We ran r²SCAN on WNbC2 in Pmm2 (+1% [100] uniaxial strain) and found that its longest W bond length in the first coordination shell is 2.239 Å and its average strain perpendicular to the loading direction is -0.202 %.
We ran r²SCAN on WCrN2 in Pmm2 and found that its longest W bond length in the first coordination shell is 2.139 Å.
We ran r²SCAN on WInO4 in Cmmm and found that its longest W bond length in the first coordination shell is 2.037 Å.
When ordered Mo0.75W0.25Te2 in Imm2 (-2.4% [100] uniaxial strain) is calculated with r2SCAN+rVV10, the longest W bond length in the first coordination shell is 2.730 Å and the average strain perpendicular to the loading direction is 0.488 %.
When NiMo2W2 in P1 (-1.5% biaxial strain parallel to (001)) is calculated with r²SCAN, the longest W bond length in the first coordination shell is 3.171 Å and the lattice strain Δd/d_0 of the (001) planes is 2.085 %.
We ran r2SCAN+D3(BJ) on TaW3Se8 in Imm2 (+1% uniaxial strain along [100]) and found that its longest W bond length in the first coordination shell is 2.548 Å and its average strain perpendicular to the loading direction is -0.168 %.
When W2RuCo5 in Amm2 (+1.5% uniaxial strain along [010]) is calculated with r²SCAN, the longest W bond length in the first coordination shell is 2.648 Å and the average strain perpendicular to the loading direction is -0.402 %.
We ran r2SCAN+D3(BJ) on MoW3Se4Te4 in Pm (-1.5% biaxial strain parallel to (001)) and found that its longest W bond length in the first coordination shell is 2.851 Å and its lattice strain Δd/d_0 of the (001) planes is 1.341 %.
When W3Ti2Ta3 in Immm (-0.8% [001] uniaxial strain) is calculated with r²SCAN, the longest W bond length in the first coordination shell is 2.801 Å and the average strain perpendicular to the loading direction is 0.275 %.
We ran r²SCAN on Ni2WSi3 in Pmc21 (-0.75% biaxial strain parallel to (100)) and found that its longest W bond length in the first coordination shell is 2.838 Å and its lattice strain Δd/d_0 of the (100) planes is 0.646 %.
When W7Ta in C2/m (+0.8% [100] uniaxial strain) is calculated with r²SCAN, the longest W bond length in the first coordination shell is 2.783 Å and the average strain perpendicular to the loading direction is -0.237 %.
We ran r²SCAN on CuRuMoW in Pmm2 (P = 5 GPa) and found that its longest W bond length in the first coordination shell is 2.742 Å and its ΔV/V_0 is -1.749 %.
When Ni4Ru2WNbSi10 in C2 (P = 3 GPa) is calculated with r²SCAN, the longest W bond length in the first coordination shell is 2.905 Å and the ΔV/V_0 is -1.583 %.
We ran r²SCAN on Ta7W in Cmmm (+2% uniaxial strain along [100]) and found that its longest W bond length in the first coordination shell is 2.806 Å and its average strain perpendicular to the loading direction is -0.754 %.
When NbW4Mo2 in Cm (+1.5% biaxial strain in the (001) plane) is calculated with r²SCAN, the longest W bond length in the first coordination shell is 3.269 Å and the lattice strain Δd/d_0 of the (001) planes is -1.243 %.
When AlWO4 in Immm (P = 15 GPa) is calculated with r²SCAN (remark: doubtful: the cells may differ in a second way, such as a distortion that only some of them made, so their differences needn't come from the stated change), the longest W bond length in the first coordination shell is 2.038 Å and the ΔV/V_0 is -5.919 %.